wurtzite-stannite Cu$_2$HgGeS$_4$ by DFT (r2SCAN) -> stiffness coefficient c$_{44}$ 24.6 GPa, stiffness coefficient c$_{55}$ 25.7 GPa, stiffness coefficient c$_{66}$ 26.6 GPa
Mg$_3$Ag$_4$Ga$_4$ in C2/m by DFT (r2SCAN) -> stiffness coefficient c$_{44}$ 16.3 GPa, stiffness coefficient c$_{55}$ 13.1 GPa, stiffness coefficient c$_{66}$ 37.9 GPa, stiffness coefficient c$_{15}$ 7.8 GPa, stiffness coefficient c$_{25}$ 2.7 GPa, stiffness coefficient c$_{35}$ -4.5 GPa
Ni$_8$As$_2$P in C2/m by DFT (r2SCAN) -> stiffness coefficient c$_{11}$ 263 GPa, stiffness coefficient c$_{12}$ 144 GPa, stiffness coefficient c$_{13}$ 138 GPa, stiffness coefficient c$_{22}$ 308 GPa, stiffness coefficient c$_{23}$ 173 GPa, stiffness coefficient c$_{33}$ 267 GPa
orthorhombic La$_2$Ti$_2$O$_7$ in Cmc2$_1$ by DFT (r2SCAN) -> stiffness coefficient c$_{44}$ 46.2 GPa, stiffness coefficient c$_{55}$ 120 GPa, stiffness coefficient c$_{66}$ 75.4 GPa